Cl at the (10-12)[1-210] symmetric tilt grain boundary in hcp Ru, substituting on the most compressed Ru site, one solute atom per 0.69 nm²; r²SCAN (remark: this method missed its lab check); solute segregation energy, referenced to a substitutional site in bulk Ru (negative values favour segregation): -1.04 eV